| formula | symmetry | case | theory | remark | isotropic ¹³C hyperfine coupling constant [MHz] | ¹³C anisotropic hyperfine parameter b (A∥ = a + 2b) [MHz] |
|---|---|---|---|---|---|---|
| C | Fd-3m | Mg on C's site next to a vacancy of C, charge +1, spin 3/2, about C2h symmetry, nucleus: C with 4 C at 1.54 to 1.56 Å, 4.46 Å from the atom with the most spin, mean of 8 alike | r2SCAN on HSE06 geometries | a state with opposed spins is lower; the ground state is unsure; in a test radical the isotropic part was over 25% off the all-electron value | 6.03 | 0.98 |
| 4H-SiC | - | vanadium-for-Si substitution next to an interstitial F atom, 4H polytype, charge +1, spin 1/2, on the quasi-cubic site of Si, about C1 symmetry, nucleus: C with 3 Si at 1.87 to 1.88 Å and 1 V at 1.91 Å, 1.91 Å from the atom with the most spin | r2SCAN on HSE06 geometries | in a test radical the isotropic part was over 25% off the all-electron value | -16.9 | -1.78 |